{"formula": "epsilon-indium monoselenide", "xc": "AMSET without the carriers' screening of phonons (r2SCAN's bands fitted to HSE06's, with spin-orbit coupling)", "share of polar phonons in the pure crystal's scattering of holes at 600 K [%]": 90, "ratio of the best axis's peak power factor with holes at 600 K by AMSET to the worst axis's at that doping": 4.8, "peak power factor with holes at 600 K by AMSET along the best axis [μW/(cm K²)]": 15.4, "conductivity with 10¹⁹ holes per cm³ at 600 K by AMSET [S/cm]": 45, "mobility with 10¹⁹ holes per cm³ at 600 K by AMSET [cm²/(V s)]": 28}
{"formula": "triclinic AgGaGeS4 (AGGS)", "sg": "P1, #1", "xc": "AMSET without the carriers' screening of phonons (r2SCAN's bands fitted to HSE06's, with spin-orbit coupling)", "share of polar phonons in the pure crystal's scattering of holes at 600 K [%]": 91, "ratio of the best axis's peak power factor with holes at 600 K by AMSET to the worst axis's at that doping": 14.5, "peak power factor with holes at 600 K by AMSET along the best axis [μW/(cm K²)]": 1.7, "conductivity with 10¹⁹ holes per cm³ at 600 K by AMSET [S/cm]": 1, "mobility with 10¹⁹ holes per cm³ at 600 K by AMSET [cm²/(V s)]": 0.0}
{"formula": "tetragonal CuGa5Te8", "sg": "P-42m, #111", "xc": "AMSET without the carriers' screening of phonons (r2SCAN's bands fitted to HSE06's, with spin-orbit coupling)", "share of polar phonons in the pure crystal's scattering of holes at 600 K [%]": 90, "ratio of the best axis's peak power factor with holes at 600 K by AMSET to the worst axis's at that doping": 392.7, "peak power factor with holes at 600 K by AMSET along the best axis [μW/(cm K²)]": 45.5, "conductivity with 10¹⁹ holes per cm³ at 600 K by AMSET [S/cm]": 51, "mobility with 10¹⁹ holes per cm³ at 600 K by AMSET [cm²/(V s)]": 32}
{"formula": "orthorhombic Li2PtO2", "sg": "Immm, #71", "xc": "AMSET without the carriers' screening of phonons (r2SCAN's bands fitted to HSE06's, with spin-orbit coupling)", "share of polar phonons in the pure crystal's scattering of holes at 600 K [%]": 98, "ratio of the best axis's peak power factor with holes at 600 K by AMSET to the worst axis's at that doping": 10.6, "peak power factor with holes at 600 K by AMSET along the best axis [μW/(cm K²)]": 12.3, "conductivity with 10¹⁹ holes per cm³ at 600 K by AMSET [S/cm]": 4, "mobility with 10¹⁹ holes per cm³ at 600 K by AMSET [cm²/(V s)]": 3}
{"formula": "half-Heusler TaRuSb", "xc": "AMSET without the carriers' screening of phonons (r2SCAN's bands fitted to HSE06's, with spin-orbit coupling)", "share of polar phonons in the pure crystal's scattering of holes at 600 K [%]": 94, "ratio of the best axis's peak power factor with holes at 600 K by AMSET to the worst axis's at that doping": 1.0, "peak power factor with holes at 600 K by AMSET along the best axis [μW/(cm K²)]": 74.3, "conductivity with 10¹⁹ holes per cm³ at 600 K by AMSET [S/cm]": 52, "mobility with 10¹⁹ holes per cm³ at 600 K by AMSET [cm²/(V s)]": 32}
{"formula": "half-Heusler ScNiSb", "sg": "F-43m", "xc": "AMSET without the carriers' screening of phonons (r2SCAN's bands fitted to HSE06's, with spin-orbit coupling)", "share of polar phonons in the pure crystal's scattering of holes at 600 K [%]": 94, "ratio of the best axis's peak power factor with holes at 600 K by AMSET to the worst axis's at that doping": 1.0, "peak power factor with holes at 600 K by AMSET along the best axis [μW/(cm K²)]": 59.0, "conductivity with 10¹⁹ holes per cm³ at 600 K by AMSET [S/cm]": 204, "mobility with 10¹⁹ holes per cm³ at 600 K by AMSET [cm²/(V s)]": 115}
{"formula": "RbAs", "sg": "P212121", "xc": "AMSET without the carriers' screening of phonons (r2SCAN's bands fitted to HSE06's, with spin-orbit coupling)", "share of polar phonons in the pure crystal's scattering of holes at 600 K [%]": 96, "ratio of the best axis's peak power factor with holes at 600 K by AMSET to the worst axis's at that doping": 11.1, "peak power factor with holes at 600 K by AMSET along the best axis [μW/(cm K²)]": 12.7, "conductivity with 10¹⁹ holes per cm³ at 600 K by AMSET [S/cm]": 4, "mobility with 10¹⁹ holes per cm³ at 600 K by AMSET [cm²/(V s)]": 2}
{"formula": "triclinic Fe3Al2Si3", "sg": "P-1, #2", "xc": "AMSET without the carriers' screening of phonons (r2SCAN's bands fitted to HSE06's, with spin-orbit coupling)", "share of polar phonons in the pure crystal's scattering of holes at 600 K [%]": 93, "ratio of the best axis's peak power factor with holes at 600 K by AMSET to the worst axis's at that doping": 2.9, "peak power factor with holes at 600 K by AMSET along the best axis [μW/(cm K²)]": 37.3, "conductivity with 10¹⁹ holes per cm³ at 600 K by AMSET [S/cm]": 81, "mobility with 10¹⁹ holes per cm³ at 600 K by AMSET [cm²/(V s)]": 50}
{"formula": "orthorhombic K2Te3 (potassium tritelluride)", "sg": "Pnma, #62", "xc": "AMSET without the carriers' screening of phonons (r2SCAN's bands fitted to HSE06's, with spin-orbit coupling)", "share of polar phonons in the pure crystal's scattering of holes at 600 K [%]": 94, "ratio of the best axis's peak power factor with holes at 600 K by AMSET to the worst axis's at that doping": 6.7, "peak power factor with holes at 600 K by AMSET along the best axis [μW/(cm K²)]": 7.4, "conductivity with 10¹⁹ holes per cm³ at 600 K by AMSET [S/cm]": 4, "mobility with 10¹⁹ holes per cm³ at 600 K by AMSET [cm²/(V s)]": 2}
{"formula": "orthorhombic ZrGeTe4", "sg": "Cmc2_1, #36", "xc": "AMSET without the carriers' screening of phonons (r2SCAN's bands fitted to HSE06's, with spin-orbit coupling)", "share of polar phonons in the pure crystal's scattering of holes at 600 K [%]": 93, "ratio of the best axis's peak power factor with holes at 600 K by AMSET to the worst axis's at that doping": 59.0, "peak power factor with holes at 600 K by AMSET along the best axis [μW/(cm K²)]": 52.3, "conductivity with 10¹⁹ holes per cm³ at 600 K by AMSET [S/cm]": 80, "mobility with 10¹⁹ holes per cm³ at 600 K by AMSET [cm²/(V s)]": 50}
{"formula": "monoclinic Mg2NbN3", "sg": "C2/c, #15", "xc": "AMSET without the carriers' screening of phonons (r2SCAN's bands fitted to HSE06's, with spin-orbit coupling)", "share of polar phonons in the pure crystal's scattering of holes at 600 K [%]": 99, "ratio of the best axis's peak power factor with holes at 600 K by AMSET to the worst axis's at that doping": 3.8, "peak power factor with holes at 600 K by AMSET along the best axis [μW/(cm K²)]": 4.7, "conductivity with 10¹⁹ holes per cm³ at 600 K by AMSET [S/cm]": 18, "mobility with 10¹⁹ holes per cm³ at 600 K by AMSET [cm²/(V s)]": 11}
{"formula": "chalcopyrite ZnSiAs2", "sg": "I-42d", "xc": "AMSET without the carriers' screening of phonons (r2SCAN's bands fitted to HSE06's, with spin-orbit coupling)", "share of polar phonons in the pure crystal's scattering of holes at 600 K [%]": 89, "ratio of the best axis's peak power factor with holes at 600 K by AMSET to the worst axis's at that doping": 1.1, "peak power factor with holes at 600 K by AMSET along the best axis [μW/(cm K²)]": 41.6, "conductivity with 10¹⁹ holes per cm³ at 600 K by AMSET [S/cm]": 119, "mobility with 10¹⁹ holes per cm³ at 600 K by AMSET [cm²/(V s)]": 74}
{"formula": "BaTeS3", "sg": "Pnma", "xc": "AMSET without the carriers' screening of phonons (r2SCAN's bands fitted to HSE06's, with spin-orbit coupling)", "share of polar phonons in the pure crystal's scattering of holes at 600 K [%]": 99, "ratio of the best axis's peak power factor with holes at 600 K by AMSET to the worst axis's at that doping": 2.3, "peak power factor with holes at 600 K by AMSET along the best axis [μW/(cm K²)]": 5.5, "conductivity with 10¹⁹ holes per cm³ at 600 K by AMSET [S/cm]": 3, "mobility with 10¹⁹ holes per cm³ at 600 K by AMSET [cm²/(V s)]": 2}
{"formula": "Cu2Ga2Te3S", "sg": "C2", "xc": "AMSET without the carriers' screening of phonons (r2SCAN's bands fitted to HSE06's, with spin-orbit coupling)", "share of polar phonons in the pure crystal's scattering of holes at 600 K [%]": 92, "ratio of the best axis's peak power factor with holes at 600 K by AMSET to the worst axis's at that doping": 1.2, "peak power factor with holes at 600 K by AMSET along the best axis [μW/(cm K²)]": 27.7, "conductivity with 10¹⁹ holes per cm³ at 600 K by AMSET [S/cm]": 65, "mobility with 10¹⁹ holes per cm³ at 600 K by AMSET [cm²/(V s)]": 41}
{"formula": "monoclinic Mg2CdTe3", "sg": "Cc, #9", "xc": "AMSET without the carriers' screening of phonons (r2SCAN's bands fitted to HSE06's, with spin-orbit coupling)", "share of polar phonons in the pure crystal's scattering of holes at 600 K [%]": 93, "ratio of the best axis's peak power factor with holes at 600 K by AMSET to the worst axis's at that doping": 1.2, "peak power factor with holes at 600 K by AMSET along the best axis [μW/(cm K²)]": 9.3, "conductivity with 10¹⁹ holes per cm³ at 600 K by AMSET [S/cm]": 16, "mobility with 10¹⁹ holes per cm³ at 600 K by AMSET [cm²/(V s)]": 10}
{"formula": "HgCd2Se2S", "sg": "Cmc21", "xc": "AMSET without the carriers' screening of phonons (r2SCAN's bands fitted to HSE06's, with spin-orbit coupling)", "share of polar phonons in the pure crystal's scattering of holes at 600 K [%]": 94, "ratio of the best axis's peak power factor with holes at 600 K by AMSET to the worst axis's at that doping": 1.0, "peak power factor with holes at 600 K by AMSET along the best axis [μW/(cm K²)]": 9.4, "conductivity with 10¹⁹ holes per cm³ at 600 K by AMSET [S/cm]": 11, "mobility with 10¹⁹ holes per cm³ at 600 K by AMSET [cm²/(V s)]": 7}
{"formula": "cubic Ca3SbN", "sg": "Pm-3m, #221", "xc": "AMSET without the carriers' screening of phonons (r2SCAN's bands fitted to HSE06's, with spin-orbit coupling)", "share of polar phonons in the pure crystal's scattering of holes at 600 K [%]": 99, "ratio of the best axis's peak power factor with holes at 600 K by AMSET to the worst axis's at that doping": 1.0, "peak power factor with holes at 600 K by AMSET along the best axis [μW/(cm K²)]": 5.5, "conductivity with 10¹⁹ holes per cm³ at 600 K by AMSET [S/cm]": 66, "mobility with 10¹⁹ holes per cm³ at 600 K by AMSET [cm²/(V s)]": 41}
{"formula": "Bi4Al2S9", "sg": "P-3c1", "xc": "AMSET without the carriers' screening of phonons (r2SCAN's bands fitted to HSE06's, with spin-orbit coupling)", "share of polar phonons in the pure crystal's scattering of holes at 600 K [%]": 99, "ratio of the best axis's peak power factor with holes at 600 K by AMSET to the worst axis's at that doping": 2.1, "peak power factor with holes at 600 K by AMSET along the best axis [μW/(cm K²)]": 3.8, "conductivity with 10¹⁹ holes per cm³ at 600 K by AMSET [S/cm]": 19, "mobility with 10¹⁹ holes per cm³ at 600 K by AMSET [cm²/(V s)]": 12}
{"formula": "tetragonal CuCdAuSiTe4", "sg": "I-4, #82", "xc": "AMSET without the carriers' screening of phonons (r2SCAN's bands fitted to HSE06's, with spin-orbit coupling)", "share of polar phonons in the pure crystal's scattering of holes at 600 K [%]": 92, "ratio of the best axis's peak power factor with holes at 600 K by AMSET to the worst axis's at that doping": 1.0, "peak power factor with holes at 600 K by AMSET along the best axis [μW/(cm K²)]": 22.1, "conductivity with 10¹⁹ holes per cm³ at 600 K by AMSET [S/cm]": 96, "mobility with 10¹⁹ holes per cm³ at 600 K by AMSET [cm²/(V s)]": 60}
{"formula": "trigonal Ag2InGaO4", "sg": "P-3m1, #164", "xc": "AMSET without the carriers' screening of phonons (r2SCAN's bands fitted to HSE06's, with spin-orbit coupling)", "share of polar phonons in the pure crystal's scattering of holes at 600 K [%]": 75, "ratio of the best axis's peak power factor with holes at 600 K by AMSET to the worst axis's at that doping": 2.0, "peak power factor with holes at 600 K by AMSET along the best axis [μW/(cm K²)]": 20.4, "conductivity with 10¹⁹ holes per cm³ at 600 K by AMSET [S/cm]": 4, "mobility with 10¹⁹ holes per cm³ at 600 K by AMSET [cm²/(V s)]": 3}
{"formula": "tetragonal Ba2InO3I", "sg": "P4/nmm, #129", "xc": "AMSET without the carriers' screening of phonons (r2SCAN's bands fitted to HSE06's, with spin-orbit coupling)", "share of polar phonons in the pure crystal's scattering of holes at 600 K [%]": 98, "ratio of the best axis's peak power factor with holes at 600 K by AMSET to the worst axis's at that doping": 147.8, "peak power factor with holes at 600 K by AMSET along the best axis [μW/(cm K²)]": 1.0, "conductivity with 10¹⁹ holes per cm³ at 600 K by AMSET [S/cm]": 3, "mobility with 10¹⁹ holes per cm³ at 600 K by AMSET [cm²/(V s)]": 2}
{"formula": "triclinic Cu2GaAlSeS3", "sg": "P1, #1", "xc": "AMSET without the carriers' screening of phonons (r2SCAN's bands fitted to HSE06's, with spin-orbit coupling)", "share of polar phonons in the pure crystal's scattering of holes at 600 K [%]": 97, "ratio of the best axis's peak power factor with holes at 600 K by AMSET to the worst axis's at that doping": 1.1, "peak power factor with holes at 600 K by AMSET along the best axis [μW/(cm K²)]": 18.2, "conductivity with 10¹⁹ holes per cm³ at 600 K by AMSET [S/cm]": 18, "mobility with 10¹⁹ holes per cm³ at 600 K by AMSET [cm²/(V s)]": 11}
{"formula": "tetragonal Ga2SiSe", "sg": "I-42d, #122", "xc": "AMSET without the carriers' screening of phonons (r2SCAN's bands fitted to HSE06's, with spin-orbit coupling)", "share of polar phonons in the pure crystal's scattering of holes at 600 K [%]": 88, "ratio of the best axis's peak power factor with holes at 600 K by AMSET to the worst axis's at that doping": 1.0, "peak power factor with holes at 600 K by AMSET along the best axis [μW/(cm K²)]": 47.4, "conductivity with 10¹⁹ holes per cm³ at 600 K by AMSET [S/cm]": 53, "mobility with 10¹⁹ holes per cm³ at 600 K by AMSET [cm²/(V s)]": 33}
{"formula": "tetragonal Ba3In2O6", "sg": "I4/mmm, #139", "xc": "AMSET without the carriers' screening of phonons (r2SCAN's bands fitted to HSE06's, with spin-orbit coupling)", "share of polar phonons in the pure crystal's scattering of holes at 600 K [%]": 96, "ratio of the best axis's peak power factor with holes at 600 K by AMSET to the worst axis's at that doping": 596.7, "peak power factor with holes at 600 K by AMSET along the best axis [μW/(cm K²)]": 5.7, "conductivity with 10¹⁹ holes per cm³ at 600 K by AMSET [S/cm]": 5, "mobility with 10¹⁹ holes per cm³ at 600 K by AMSET [cm²/(V s)]": 3}